Calculations on the reaction Al(CH3)2* + WCl6* → Al(CH3)2Cl* + WCl5* on W(110) with r²SCAN+rVV10//rev-vdW-DF2 (remark: the same calculation in rev-vdW-DF2 missed its lab check; no saddle was found on the path; further bonds break past the saddle) yield a barrier along the proposed path, relative to the separately adsorbed reactants of 0.14 eV.

Calculations on the gas-phase abstraction Ir(EtCp)(CO)2 + H → Ir(cyclo[C(CHCH3)CHCHCHCH])(CO)2 + H2 with ωB97M-V//ωB97X-D3(BJ) (remark: this method missed its lab check on activation energies) yield an enthalpy of the doublet transition state relative to the separated reactants at 298 K of 23.9 kJ mol⁻¹.

With HSE06, we obtain for the silicon-zinc pair (Si_Al–Zn_Al) in corundum (Al₂O₃) (lowest-energy structure taken separately for each charge) (remark: the pair may not be bound; not checked against measurements) a relaxation volume at charge -2, Fermi level at the top of the valence band of 15.1 Å^3, a relaxation volume for q = -2, EF at the CBM of -1.3 Å^3, a formation energy shift per percent of tensile biaxial (001) strain, q = -2, at EF = EV of -612 meV/%, a minimum ∂E_form/∂ε over orientations, uniaxial tension along [100] with lateral relaxation, charge state -2, Fermi level at Ev of -237 meV/% and a max ∂E_form/∂ε for [100] uniaxial stress, tension positive, maximum taken over orientations, charge state q = -2, εF = VBM of -199 meV/%.

With HSE06, we obtain for the scandium-vacancy pair (Sc_Zr–V_O) in baddeleyite (ZrO₂) (lowest-energy structure taken separately for each charge) (remark: not checked against measurements) a ΔEf (q = -1, EF = E_VBM) at a hydrostatic volume change ΔV/V0 = -1.5% of -16 meV, a ΔEf (q = -1, EF = E_VBM) at a hydrostatic volume change ΔV/V0 = +1.5% of 19 meV, a change in defect formation energy at -2% biaxial strain in the (001) plane for charge state -1, with the Fermi level at the VBM of 87 meV, a change in defect formation energy at +2% biaxial strain in the (001) plane for charge state -1, with the Fermi level at the VBM of -100 meV, a change in defect formation energy at -1% strain under uniaxial stress along [100], charge state -1, Fermi level at the VBM of 39 meV and a change in defect formation energy at +1% strain under uniaxial stress along [100], charge state -1, Fermi level at the VBM of -42 meV.

Calculations on the reaction of [TeF₃(OH)(H₂O)] with HF in water to give [TeF₄(H₂O)] and H₂O with ωB97M-V/SMD//B3LYP-D4 with 12 explicit outer waters (remark: not checked against measurements, and ωB97M-V/SMD's mean absolute error on binding constants is 2.5 log units) yield a decimal logarithm of the equilibrium constant K at 25 °C of -0.6 and a ΔG°_rxn(25 °C) of 3.7 kJ mol⁻¹.

With HISS, we obtain for the F-decorated V_O near the interface between SiO₂ and GaN(1-100) (depth in a-SiO₂ = 0.7 Å, relative to interface 1) (remark: one site in one model; the same calculation in HSE06 missed its lab check) an Et − Ev (+1/-1), GaN of 3.96 eV.

With r2SCAN, we obtain for Sb diffusion along the Σ11 [1-10] symmetric tilt boundary with a (113) boundary plane in fcc Ir (remark: this method missed its lab check) a diffusion activation energy along [1-10], including any defect formation of 2.48 eV, a diffusion activation energy along [33-2], including any defect formation of 3.65 eV, an activation energy difference relative to bulk diffusion, along the easiest direction of -1.27 eV and a Qgb − Qv + E_seg (minimum over directions, E_seg < 0 for segregation) of -1.90 eV.

With PBEsol on r²SCAN geometries, we obtain for the O primary knock-on atom (PKA) in Si₂N₂O (sinoite phase, lattice parameters c < b < a, knock-on atom bound to 2 Si, supercell of 200 atoms at 0 K, launched with 15.7 eV in the [-0.15 1 0.99] direction, 64° from head-on toward a bonded neighbour, O atom 3.3 Å ahead and 0.7 Å off the launch line, single run) (remark: not checked against measurements) a total formation energy of the relaxed residual defects of 7.70 eV.

Calculations on a C atom (bonded to 3 H and C; one of 4 alike) of intact adsorbed Hf(NEtMe)4 on bare cubic TaN(100), distorted (coverage 0.65 per nm²) with r²SCAN on r²SCAN+rVV10 geometries (remark: the thin slab distorts; the surface is metastable, as it has a lower form) yield a ground-state Bader charge of C of 0.03 e and a range of initial-state C 1s core-level shifts among like atoms (max − min) of 0.38 eV.

Calculations on a vacancy on the nitrogen sublattice (V_N) in hexagonal BN (overall spin moment 0 μB when the defect charge is +1, 1 μB when it is 0) with r2SCAN (remark: other motions may carry the capture; such barriers missed their lab check, and real ones can be far lower) yield a Marcus electron-capture barrier, q = +1 of 0.61 eV.

With optB86b-vdW on r²SCAN geometries, we obtain for a hafnium interstitial defect (Hfᵢ) in Ta₅N₆ (space group No. 193) (remark: not checked against measurements; it pushes an atom of Ta off its site) a dissolution energy of Hf, referenced to bulk Hf of -0.39 eV.

With r²SCAN on HSE06 geometries, we obtain for the sulfur-copper pair (S_O–Cuᵢ) in m-HfO₂ (charge 0, spin 1/2, on the O site with 3 Hf at a mean 2.08 Å, about C1 symmetry, nucleus: Hf with 7 O at 2.08 to 2.28 Å and 1 Cu at 2.65 Å, 2.65 Å from the atom with the most spin) (remark: this charge is never the stable one) a ∫(ρ↑ − ρ↓) dV over the atom's Voronoi cell of 0.161 electrons.

With RPBE on r²SCAN geometries, we obtain for iridium diffusing by the vacancy mechanism in HfB₂ (space group No. 191) (at a Hf lattice site with a paired Hf vacancy, rich limits bounded by the pure elements or by spontaneously forming vacancies, no competing compounds included) (remark: the same calculation in r2SCAN missed its lab check; may not be converged with the cell's size; diffusion in real samples may be far faster) a Hf-rich activation energy for diffusion via equilibrium vacancies of 8.59 eV and a B-rich activation energy for diffusion via equilibrium vacancies of 5.66 eV.

Calculations on migration of the phosphorus interstitial in NbSi₂ (space group No. 180) (P kick-out mechanism on the Si sublattice, rate-limiting saddle for [001] diffusion, 4 Si and 5 Nb around P, host Si relaxed off-site) with r2SCAN yield an energy quantum of the softest of the three localised phosphorus vibrations with the host held fixed of 25 meV, an energy quantum of the second-highest of the three localised phosphorus vibrations with the host held fixed of 39 meV and a vibrational quantum hν of P in a rigid host (stiffest of three modes) of 46 meV.

With B3LYP-D4/C-PCM, we obtain for the intermediate in the aqueous cleavage of the Si-C bond of Si(OSiH3)(OH)2-CH3 (a cluster model of a low-k organosilicate) by F⁻ with NH4⁺ (3 further explicit waters, etchant at 1 mol/L, its parts already together, associative path; at this point: adduct) a Si–C_LG distance (LG: leaving group) of 1.875 Å, a silicon–fluorine distance in the new bond of 1.776 Å and a ∠(new bond, bond to LG) of 93 °.

With HSE06, we obtain for Na-In co-doped wurtzite ZnO with 16.7% Na and 16.7% In on the cation sites (stress-free, Zn₃₂Na₈In₈O₄₈ SQS supercell, one configuration, monodomain) (remark: not checked against measurements) a piezoelectric constant e33 of 1.30 C/m2, a piezoelectric constant e31 of -0.54 C/m2, a piezoelectric constant e15 of -0.41 C/m2 and a clamped-film piezoelectric coefficient e31,f of -1.28 C/m2.

Calculations on the reaction HfCl2* + F* + SiCl4(g) → HfCl3* + SiFCl3(g) at a top Hf atom (originally bonded to 6 F; already out on the surface, 6.3 Å from its lattice site) on fluorinated monoclinic HfO2(-111), with 18.3 F per nm² (in a rebuilt form of the surface, 1.31 nm² cell) with RPBE//r²SCAN+rVV10 (remark: not checked against measurements; the surface has many rebuilt forms, and lower ones may exist; the surface is metastable, as it has a lower form) yield a reaction energy of the ligand's uptake of -0.10 eV.

With RPBE//r²SCAN+rVV10, we obtain for the reaction O(surface) + H2S(g) → S(surface) + H2O(g) on bixbyite Y₂O₃(111) with 9.3 O nm⁻² substituted by S, starting from the clean surface (periodic surface cell, 1.94 nm² in area) (remark: not checked against measurements; a rebuilt layer, which a real surface needn't reach) an integral reaction energy at this coverage, averaged from zero coverage of 0.27 eV and an average reaction energy from 6.2 per nm² to this coverage of 0.49 eV.

With r2SCAN, we obtain for an unsupported Ø 2 nm nanowire with [110] axial orientation, made of MoSi₂ (space group No. 139) (modeled as a periodic Mo₃₆Si₇₀ cell of 106 atoms) (remark: magnetic here, unlike the bulk, perhaps spuriously; functionals differ widely on its moments; its moments gain little, and may vanish with more k-points) a g(EF), electronic density of states per atom at the Fermi level of 0.241 states/(eV atom).

Calculations on the reaction AsH2C(CH3)3(g) + CH3* → AsHC(CH3)3* + CH4(g) (exchange with a surface group; the molecule's H atom bonds to the surface group's C atom, and the rest of the molecule stays on the surface) at a surface Ga atom on otherwise clean GaP(001)-2×4, mixed-dimer model (one P neighbour carrying H, 2.36 nm² slab cell) with rev-vdW-DF2//r²SCAN+rVV10 (remark: not checked against measurements) yield an energy change on reactant adsorption (adsorbed minus separated) of -0.86 eV, a reaction energy after byproduct desorption, relative to the separated reactants of -1.12 eV, an energy of the adsorbed products relative to the separated reactants, prior to desorption of -1.23 eV and an energy change on desorption of the product molecule (adsorbed → gas) of 0.11 eV.

With DD-PBE0 on r²SCAN geometries, we obtain for an extra Ru atom in porous organosilicate glass (SiCOH) with two methyl groups to three Si (in charge state 0, mean value across supercells) (remark: not checked against measurements; the glass is a bond-switching model; an electronic state is unsure; a saddle is unconfirmed; a lower path may be missing) an energy barrier to migrate 10 Å from the most stable site of 2.10 eV.

With r²SCAN-D4//ωB97X-D3(BJ), we obtain for the gas-phase ligand exchange W(CH3)6 + Si2H6 → WH(CH3)5 + CH3SiH2SiH3 (remark: not checked against measurements) an enthalpy change from reactants to products at 298 K of -44.0 kJ mol⁻¹.

Calculations on S on N's site next to Zn on Al's site in wurtzite AlN (space group P63mc) (charge +1, spin 1/2, about Cs symmetry, nucleus: N with 3 Al at 1.85 to 1.89 Å and 1 Zn at 1.91 Å, 3.36 Å from the atom with the most spin, mean of 2 alike) with r²SCAN on HSE06 geometries yield a ¹⁴N quadrupole coupling constant e²qQ/h of 1.15 MHz and a ∫(ρ↑ − ρ↓) dV over the atom's Voronoi cell of 0.063 electrons.

With r²SCAN molecular dynamics, we obtain for the recoil ejection of AlCl from the surface of initially bare Al(111), then modified (added Cl: 3.6 per nm²) (kick along the outward normal to the group fragment of 1 Al and 1 Cl as a whole with ligands that it shared with its neighbours, which has 8 Al-Al and 1 Cl-Al bonds to the surface and whose Al lies 3.55 Å below the highest atom, 0.83 nm² cell at 0 K, one trajectory after a recoil of 4.001 eV) a force pulling the fragment of 1 Al and 1 Cl back (at 159.52 fs) of 0.29 eV/Å, a force pulling the fragment of 1 Al and 1 Cl back (at 198.48 fs) of 0.22 eV/Å, a force pulling the fragment of 1 Al and 1 Cl back (at 245.23 fs) of -0.06 eV/Å and a force pulling the fragment of 1 Al and 1 Cl back (at 288.08 fs) of -0.07 eV/Å.

Calculations on the reaction TiF4* → TiF3* + F* on Al-terminated γ-TiAl(110) precovered with 6.6 C2H5 per nm² (slab area 1.37 × 10⁻¹⁴ cm² per cell) with rev-vdW-DF2 (remark: the surface itself rearranges; the layer rearranges into a higher form than its reference, and a lower one may exist; may include a further rebuilding of the surface) yield a Ti-F bond length in the transition state (breaking bond) of 2.80 Å, an absolute value of the transition-state imaginary frequency, frozen slab of 55 cm-1, a total net Bader charge of the adsorbed species in the TS geometry of -1.56 e and a ZPE(TS) − ZPE(reactant state) of -0.01 eV.

With RPBE on r²SCAN geometries, we obtain for Hf migration by the vacancy mechanism in ZrSi2 (space group Cmcm) (on Zr's site, paired with a vacancy of Zr, axes c < a < b, rich limits set by the pure elements or spontaneous vacancies, ignoring other compounds) (remark: the same calculation in r2SCAN missed its lab check; diffusion in real samples may be far faster) a Zr-rich activation energy for diffusion via equilibrium vacancies of 8.06 eV and a Si-rich activation energy for diffusion via equilibrium vacancies of 6.40 eV.

With ωB97X-D3(BJ), we obtain for the reactant adduct in the vapor-phase ligand-exchange step Al(C₂H₅)₃ + SiCl(CH₃)₃ → Al(C₂H₅)₂Cl + Si(CH₂CH₃)(CH₃)₃ (singlet spin state) a Si–C separation for the bond created by the reaction of 3.97 Å and a Si-C Mayer bond order (bond formed by the reaction) of 0.00.

Calculations on Ga on Si's site next to Pt on Si's site in diamond cubic Si (space group Fd-3m) (charge 0, spin 1/2, about Cs symmetry, nucleus: Si with 3 Si at 2.34 to 2.36 Å and 1 Pt at 2.35 Å, 2.35 Å from the atom with the most spin) with PBEsol on HSE06 geometries (remark: the isotropic part lacks core polarization) yield an isotropic hyperfine constant a(²⁹Si) of -46.2 MHz and a ²⁹Si dipolar hyperfine coupling T (A∥ = a_iso + 2T) of -19.8 MHz.

With HSE06, we obtain for a palladium interstitial defect (Pdᵢ) in Zn₇MgSe₈ (space group No. 216) (ordered structure, atoms exchanged with the bulk elements) (remark: a lower state may be missing; a hybrid suits this metal reservoir poorly; not checked against measurements) a formation energy (EF = Eg/2) of 1.15 eV, a ground-state defect charge for EF − EV = Eg/2 of 0.00 e, a formation energy E_f of the defect with charge +1 for a Fermi level at the top of the valence band of 0.33 eV and a formation energy E_f of the defect with charge 0 for a Fermi level at the top of the valence band of 1.15 eV.

With rev-vdW-DF2, we obtain for the decomposition of adsorbed SiH₃Cl to adsorbed SiH₃ and adsorbed Cl on silicon-terminated HfSi(210) (indexed with b < c < a) (remark: it probably has a faster way to split) a Si-Cl bond length in the transition state (breaking bond) of 2.56 Å, an absolute value of the transition-state imaginary frequency, frozen slab of 113 cm-1, a total net Bader charge of the adsorbed species in the TS geometry of -0.89 e and a ZPE(TS) − ZPE(reactant state) of -0.02 eV.

Calculations on N_O point defect close to the interface of amorphous Al₂O₃ on amorphous InGa₃Zn₂O₈ (5.2 Å from interface 1 in a-Al₂O₃, coordinated by 4 Al) with HISS (remark: one site in one model; the same calculation in HSE06 missed its lab check) yield an ε(0/-1) − E_VBM, a-InGa₃Zn₂O₈ of 2.89 eV.

Calculations on an O atom (neighbours Zn at 1.97 Å (which has 4 O), Zn at 1.99 Å (4 O), In at 2.16 Å (4 O), Zn at 2.24 Å (4 O); 4.4 Å from the defect) at an O vacancy holding one H (charge 0; as H on metal; the missing O was bonded to 1 In and 2 Ga; nearest metals Ga at 1.7 Å, Ga at 1.7 Å, Zn at 2.9 Å, In at 3.4 Å and Zn at 3.5 Å) in amorphous InGaZnO4 (cooled at 270 K/ps) with r2SCAN (remark: not checked against measurements; a learned potential made the glass; this form is never the stable one in HSE06) yield a contact hyperfine parameter for O-17 of -70.0 MHz, a smallest-magnitude principal component of the oxygen-17 hyperfine interaction of -52.0 MHz, an intermediate-magnitude principal component of the oxygen-17 hyperfine interaction of -52.0 MHz and a largest-magnitude principal value of the ¹⁷O hyperfine tensor of -106 MHz.